Formula, Symmetry, Case, Method, Result
Ti5Ge4, Pnma, interstitial S, DFT (r2SCAN), binding energy of a single interstitial S atom -0.89 eV; lattice volume expansion due to a single sulfur interstitial 18.0 Å3; Δμ_tot of the cell upon incorporation of a single S atom 0.00 μ_B
SrAg8Al4 intermetallic, I4/mmm, -, r2SCAN+rVV10, crystallographic density D_x 7.55 g/cm³; energy above the convex hull of competing phases -5 meV/atom; atomization energy per atom 3.42 eV per atom; density of states at the Fermi level 0.28 per eV per atom
Zr4CuSi (zirconium copper silicide), P4/mcc, (112) slab, DFT (r2SCAN), surface energy 1.87 J m-2
Zr5As2Te4, R-3m, -, DFT (r2SCAN), enthalpy of formation -1.15 eV per atom
PZT 40/60, Cm, -, G0W0@r2SCAN (with r2SCAN's spin-orbit coupling added), "calculated minimum direct band gap (G0W0+SOC) 4.31 eV; calculated E_g,dir − E_g (G0W0+SOC) 0.51 eV"
BaInBi intermetallic, Pnma, -, HSE06 with spin-orbit coupling, calculated band gap 0.00 eV
Ca2PdSi (calcium palladium silicide), P2_1/m, -, DFT (r2SCAN), enthalpy of formation -0.67 eV per atom
2H-SnS2, P-3m1, -, r2SCAN+rVV10, exfoliation energy normalised by in-plane area 16.1 meV/Å²